{"formula": "(10-10)-oriented D019 MoCo3 surface", "sg": "P63/mmc", "case": "d_slab = 4.4 Å", "xc": "r2SCAN+rVV10", "remark": "doubtful", "N(E) within ~0.2 eV of EF [states/eV per atom]": 0.837, "spin polarization near EF [%]": -44.11, "largest single-site spin moment (m_max) [μ_B]": 1.891}